According to PET-MAD-S 1.6+D3(BJ) (machine-learned potential), In5GaN6 (P31m, #157) has a ΔE_mix vs. P63mc InN and P63mc GaN of 14.51 meV per atom.